With HSE06, we obtain for the Y3PdAg2 (110) surface in P4/mmm (7.5 Å thick film) a work function of 3.2 eV. With PBEsol, we obtain for a nanosheet of ZrSeTe a work function of 5.0 eV. Calculations on the Mg4In2N (110) surface in I4_1/amd (6.2 Å thick film) with HSE06 yield a work function of 3.8 eV. Calculations on the RuCo2Ni (11-20) surface in R3m (3.8 Å thick film) with HSE06 (remark: doubtful: the run may have ended in a false, metastable or unconverged electronic or spin state) yield a work function of 4.1 eV. With HSE12s, we obtain for the SrLa5Ag6 (100) surface in Cmmm (8.0 Å thick film) a work function of 2.9 eV. With SOGGA, we obtain for the VPtB (001) surface in Cmcm (10.2 Å thick film) a work function of 4.6 eV. Calculations on a (010) surface slab of InAuZrTe3 (thickness t ≈ 8 Å (ordered-cell indices), Hg substitution at the outermost In sites) with r²SCAN yield a work function of 5.4 eV. With optPBE-vdW, we obtain for the La2Rh (11-20) surface in R-3m (10.6 Å thick film) a work function of 3.2 eV. With PBEsol, we obtain for a nanosheet of NbGeTe4 a work function of 4.5 eV. Calculations on the Ca4FeO5 (100) surface in I4/m (14.7 Å thick film) with PBEsol yield a work function of 1.7 eV. With r2SCAN+rVV10, we obtain for the WNi4 (101) surface in I4/m (9.0 Å thick film) a work function of 4.8 eV. With HSE06, we obtain for the Ni2CuIn2 (11-20) surface in P3m1 (8.4 Å thick film) a work function of 4.3 eV. Calculations on the (110) surface of Sc4TiIn5 in P4/mmm (8.8 Å film) with PBEsol yield a work function of 3.8 eV. With HSE12, we obtain for the (100) surface of BaMg5Ga2 in Immm (11.2 Å film) a work function of 3.2 eV. Calculations on a (10-10) surface slab of Mg3Y2Au4 (thickness t ≈ 8 Å (ordered-cell indices), Pd substitution at the outermost Au sites) with r²SCAN yield a work function of 3.2 eV. Calculations on the (010) surface of Sc5HfN6 in C2/m (4.7 Å film) with r²SCAN (remark: doubtful) yield a work function of 2.6 eV. Calculations on a (0001) film of Sc4Pd2Ag (about 15 Å thick (on the ordered crystal's own axes), with Lu for the outermost Sc) with r²SCAN yield a work function of 2.6 eV. Calculations on the Ag5Al (11-20) surface in P-3m1 (8.7 Å thick film) with rev-vdW-DF2 yield a work function of 4.5 eV. Calculations on the (10-10) surface of La3NiSn in P63/mmc (6.4 Å film) with PBEsol yield a work function of 3.1 eV. With HSE06, we obtain for a nanosheet of Ti2ZrMoSe8 a work function of 5.7 eV. With HSE06, we obtain for the IrPt8 (110) surface in I4/mmm (11.7 Å thick film) a work function of 5.7 eV. Calculations on a (100) surface slab of BaAg2GaGe (thickness ≈ 9 Å, indices referred to the ordered cell) with mTASK yield a work function of 3.0 eV. With HSE03, we obtain for the Sr2Ni3 (10-10) surface in P-3m1 (3.5 Å thick film) (remark: doubtful) a work function of 3.1 eV. With LDA, we obtain for a (10-10) surface slab of Sc3IrGa2Al3 (thickness t ≈ 12 Å (ordered-cell indices), In substitution at the outermost Ga sites) a work function of 4.0 eV. Calculations on the (110) surface of Ru2GeSi in Fm-3m (8.4 Å film) with r²SCAN yield a work function of 4.8 eV. With vdW-DF3-opt1, we obtain for the (0001) surface of Mn in P63/mmc (5.9 Å film) a work function of 5.3 eV. In experiments on Mn (bcc), the work function is 4.1 eV. Calculations on the Ag3Zn4Al4 (100) surface in P-1 (9.4 Å thick film) with HSEsol yield a work function of 4.4 eV. With r²SCAN, we obtain for the LaPdGa2Si (010) surface in Imm2 (12.6 Å thick film) a work function of 3.8 eV. With HSE06, we obtain for the Pd2Te3 (10-11) surface in R-3c (5.8 Å thick film) a work function of 5.0 eV. With PBEsol, we obtain for the (010) surface of Ag2Cu2TeO6 in C2/m (13.2 Å film) (remark: not the ground state) a work function of 5.2 eV. With HSE12s, we obtain for the Pd8AuSn6 (11-20) surface in R-3 (7.8 Å thick film) a work function of 4.5 eV. With PBEsol+D3(BJ), we obtain for the UIrSi3 (100) surface in I4mm (6.2 Å thick film) a work function of 4.2 eV.